ZrSiO4 (I41/amd), P on Si's site, charge -2, spin 1/2, about C1 symmetry, nucleus: Zr with 8 O at 2.10 to 2.34 Å, 3.1 Å from the atom with the most spin / DD-PBE0 on HSE06 geometries (remark: this charge is never the stable one) / ⁹¹Zr quadrupole coupling constant CQ: 33.5 MHz / N↑ − N↓ in the atom's Voronoi cell: 0.031 electrons
rupture of the Si–O linkage of Si(OH)3–OSi(CH3)3 by aqueous F⁻, as a cluster model of a silylated oxide or low-k film, 3 further explicit waters, etchant at 1 mol/L, associative path / LC-ωPBE-D3(BJ)/SMD//B3LYP-D4 (remark: this method missed its lab check) / Gibbs energy of activation at 25 °C taken as the largest increase from the reactants or any preceding minimum: 86.4 kJ mol⁻¹ / log10 of the pseudo-first-order Eyring rate constant per bond in s⁻¹ at 25 °C and 1 mol/L etchant: -2.3